DFT results

At the r2SCAN+U level, chromium vanadium oxide (CrVO₄) (Pmn2₁) shows an electron DOS effective mass of 5.9 m_e, an effective density of states in the conduction band at 300 K of 3.6e+20 cm^-3, an energy offset of the next same-spin conduction band of 0.01 eV, a separation between the spin-up and spin-down conduction band minima of 0.22 eV, a hole mass of 2.0 m_e and a m_h* (DOS) of 1.9 m_e.
According to r2SCAN+rVV10, Cs₂FH (R-3m) has an electron DOS effective mass of 1.3 m_e, an effective density of states in the conduction band at 300 K of 3.7e+19 cm^-3, an energy difference between the first and second conduction bands of 0.00 eV, a hole mass of 9.6 m_e, a m_h* (DOS) of 21 m_e and a valence band effective density of states N_v at 300 K of 2.5e+21 cm^-3.
At the r2SCAN+rVV10 level, thallium silver copper chloride (Tl₂AgCuCl₄) (I-42m) shows an electron DOS effective mass of 0.50 m_e, an effective density of states in the conduction band at 300 K of 8.9e+18 cm^-3, an energy difference between the first and second conduction bands of 1.41 eV, a hole mass of 5.4 m_e, a m_h* (DOS) of 7.5 m_e and a valence band effective density of states N_v at 300 K of 5.1e+20 cm^-3.
At the r²SCAN level, strontium gadolinium ruthenium oxide (Sr₂GdRuO₆) (P2₁/c) shows an electron DOS effective mass of 1.9 m_e, an effective density of states in the conduction band at 300 K of 6.4e+19 cm^-3, an energy offset of the next same-spin conduction band of 0.36 eV, a hole mass of 3.3 m_e, a m_h* (DOS) of 3.8 m_e and a valence band effective density of states N_v at 300 K of 1.9e+20 cm^-3.
At the r2SCAN+rVV10 level, CCl₄ (P2₁/c) shows an electron DOS effective mass of 12 m_e, an effective density of states in the conduction band at 300 K of 9.8e+20 cm^-3, an energy difference between the first and second conduction bands of 0.00 eV, a hole mass of 4.4 m_e, a m_h* (DOS) of 4.2 m_e and a valence band effective density of states N_v at 300 K of 2.1e+20 cm^-3.
According to r2SCAN+rVV10, FORb₃ (C2/c) has an electron DOS effective mass of 0.51 m_e, an effective density of states in the conduction band at 300 K of 9e+18 cm^-3, an energy difference between the first and second conduction bands of 1.38 eV, a hole mass of 25 m_e, a m_h* (DOS) of 16 m_e and a valence band effective density of states N_v at 300 K of 1.5e+21 cm^-3.
According to r2SCAN+rVV10, C₁₆H₁₆ClNO₂S₂ (Pc) has an electron DOS effective mass of 7.4 m_e, an effective density of states in the conduction band at 300 K of 5e+20 cm^-3, an energy difference between the first and second conduction bands of 0.00 eV, a hole mass of 20 m_e, a m_h* (DOS) of 13 m_e and a valence band effective density of states N_v at 300 K of 1.2e+21 cm^-3.
At the r2SCAN+rVV10 level, potassium thallium sulfide (KTlS₃) (Cmc2₁) shows an electron DOS effective mass of 0.71 m_e, an effective density of states in the conduction band at 300 K of 1.5e+19 cm^-3, an energy difference between the first and second conduction bands of 0.78 eV, a hole mass of 1.0 m_e, a m_h* (DOS) of 2.3 m_e and a valence band effective density of states N_v at 300 K of 8.8e+19 cm^-3.
According to r2SCAN+rVV10, Cs3TlCa2Cl9 (P-3m1) has an electron DOS effective mass of 5.1 m_e, an effective density of states in the conduction band at 300 K of 2.9e+20 cm^-3, an energy offset of the next same-spin conduction band of 4.10 eV, a hole mass of 8.2 m_e, a m_h* (DOS) of 6.1 m_e and a valence band effective density of states N_v at 300 K of 3.8e+20 cm^-3.
According to r²SCAN, potassium sodium copper fluoride (K₃NaCu₂F₉) (P-3m1) has an electron DOS effective mass of 13 m_e, an effective density of states in the conduction band at 300 K of 1.2e+21 cm^-3, an energy offset of the next same-spin conduction band of 0.00 eV, a hole mass of 19 m_e, a m_h* (DOS) of 12 m_e and a valence band effective density of states N_v at 300 K of 1.1e+21 cm^-3.
At the r2SCAN+rVV10 level, Ac₂BrNO (I-4m2) shows an electron DOS effective mass of 0.61 m_e, an effective density of states in the conduction band at 300 K of 1.2e+19 cm^-3, an energy difference between the first and second conduction bands of 1.35 eV, a hole mass of 1.5 m_e, a m_h* (DOS) of 3.4 m_e and a valence band effective density of states N_v at 300 K of 1.6e+20 cm^-3.
At the r²SCAN level, BrCClN₂Sr₂ (Cm) shows an electron DOS effective mass of 0.47 m_e, an effective density of states in the conduction band at 300 K of 8.1e+18 cm^-3, an energy difference between the first and second conduction bands of 0.63 eV, a hole mass of 3.0 m_e, a m_h* (DOS) of 5.4 m_e and a valence band effective density of states N_v at 300 K of 3.1e+20 cm^-3.
According to r2SCAN+rVV10, KTlBr2 (P4/mmm) has an electron DOS effective mass of 0.66 m_e, an effective density of states in the conduction band at 300 K of 1.3e+19 cm^-3, an energy difference between the first and second conduction bands of 0.50 eV, a hole mass of 0.41 m_e, a m_h* (DOS) of 0.62 m_e and a valence band effective density of states N_v at 300 K of 1.2e+19 cm^-3.
At the r²SCAN level, thallium palladium technetium oxide (TlPdTc₂O₈) (P-1) shows an electron DOS effective mass of 3.4 m_e, an effective density of states in the conduction band at 300 K of 1.6e+20 cm^-3, an energy offset of the next same-spin conduction band of 0.25 eV, a hole mass of 4.6 m_e, a m_h* (DOS) of 7.2 m_e and a valence band effective density of states N_v at 300 K of 4.9e+20 cm^-3.
According to r²SCAN, AgNbO₆Te (P-31c) has an electron DOS effective mass of 1.1 m_e, an effective density of states in the conduction band at 300 K of 2.8e+19 cm^-3, an energy difference between the first and second conduction bands of 0.00 eV, a hole mass of 2.0 m_e, a m_h* (DOS) of 4.2 m_e and a valence band effective density of states N_v at 300 K of 2.2e+20 cm^-3.
At the r²SCAN level, the Cs-Zn-Pb-Sn compound Cs₄Zn₂PbSn (Amm2) shows an electron DOS effective mass of 1.0 m_e, an effective density of states in the conduction band at 300 K of 2.5e+19 cm^-3, an energy difference between the first and second conduction bands of 0.01 eV, a hole mass of 1.4 m_e, a m_h* (DOS) of 1.6 m_e and a valence band effective density of states N_v at 300 K of 5e+19 cm^-3.